Compound, Space group, System, Functional, Result
L12 PtCu₃, -, -, GGA-PBE, bulk modulus B 168 GPa
Ag5InBiO6, P312, -, MACE-MPA-0 (machine-learned potential), stiffness matrix element C44 10.93 GPa
TeSe₅, #5, (010) plane strained biaxially by +1.5%, HSE06@PBE, calculated energy band gap 0.67 eV
Cd₃B₂Pb₃C₂, #187, at the lattice parameters of Cd₃B₂Sn₃C₂, SCAN, "near-Fermi-level density of states (DOS, window half-width ≈ 0.2 eV) 0.360 states/eV per atom"